DFT results

TiGeSe4O12 in P-1 was studied in MACE-MPA-0 (machine-learned potential), where its arithmetic mean of the Voigt and Reuss shear moduli equals 18.78 GPa, its VRH Young's modulus equals 44.96 GPa, its Poisson's ratio from the Hill-averaged bulk and shear moduli equals 0.197, its longitudinal acoustic velocity (polycrystalline average) equals 3.664 km s⁻¹, its polycrystalline transverse sound velocity equals 2.250 km s⁻¹ and its elastic Debye temperature θ_D equals 295.7 K.
Within PET-MAD-S 1.6 (machine-learned potential), Ti6N6TeS2 in P-31m is found to have an arithmetic mean of the Voigt and Reuss shear moduli of 77.46 GPa, a VRH Young's modulus of 201.3 GPa, a C11 of 275.8 GPa, a C12 of 148.6 GPa, a C13 of 93.53 GPa and a C33 of 286.2 GPa.
Within SevenNet-0+D3(BJ) (machine-learned potential), Sr3Al3Ge2TaO14 in P321 is found to have an arithmetic mean of the Voigt and Reuss shear moduli of 45.61 GPa, a VRH Young's modulus of 118.2 GPa, a C11 of 139.3 GPa, a C12 of 63.25 GPa, a C13 of 71.09 GPa and a C33 of 189.3 GPa.
Within PET-OMat-S (machine-learned potential), Sn2Si5 in R3m is found to have an arithmetic mean of the Voigt and Reuss shear moduli of 40.74 GPa, a VRH Young's modulus of 101.0 GPa, a C11 of 123.1 GPa, a C12 of 36.90 GPa, a C13 of 31.54 GPa and a C33 of 134.9 GPa.
PdPbS in Pca21 was studied in PET-OMat-S (machine-learned potential), where its arithmetic mean of the Voigt and Reuss shear moduli equals 21.15 GPa, its VRH Young's modulus equals 58.22 GPa, its Poisson's ratio from the Hill-averaged bulk and shear moduli equals 0.376, its longitudinal acoustic velocity (polycrystalline average) equals 3.445 km s⁻¹, its polycrystalline transverse sound velocity equals 1.534 km s⁻¹ and its elastic Debye temperature θ_D equals 185.9 K.
LiTbNiSn in F-43m was studied in PET-OMat-S (machine-learned potential), where its arithmetic mean of the Voigt and Reuss shear moduli equals 54.14 GPa, its VRH Young's modulus equals 133.1 GPa, its C11 equals 148.8 GPa, its C12 equals 48.36 GPa, its C44 equals 56.93 GPa and its Poisson's ratio from the Hill-averaged bulk and shear moduli equals 0.229.
Within MACE-MPA-0 (machine-learned potential), Cs3TaO4 in I-42m is found to have an arithmetic mean of the Voigt and Reuss shear moduli of 6.31 GPa, a VRH Young's modulus of 17.48 GPa, a C11 of 31.67 GPa, a C12 of 19.14 GPa, a C13 of 22.51 GPa and a C33 of 36.35 GPa.
Within PET-OMat-S (machine-learned potential), SrN6 in Fddd is found to have an arithmetic mean of the Voigt and Reuss shear moduli of 16.85 GPa, a VRH Young's modulus of 43.77 GPa, a Poisson's ratio from the Hill-averaged bulk and shear moduli of 0.299, a longitudinal acoustic velocity (polycrystalline average) of 4.747 km s⁻¹, a polycrystalline transverse sound velocity of 2.542 km s⁻¹ and an elastic Debye temperature θ_D of 338.2 K.